Crystal, Symmetry, System, Theory, Work function [eV]
Sc2CoGa8, P4/mmm, "(101) surface, no spin", r²SCAN, 4.1
Hf4MoIr3, "I4/mmm, tetragonal", (314)-oriented surface, r²SCAN, 3.7